Computed values

LaFe₂PaO₈ in I4̄m2 / r²SCAN+U / CBM effective mass: 2.70 m_e
Cs₂TcBr₆ in Fm3̄m / r²SCAN+rVV10 / CBM effective mass: 2.40 m_e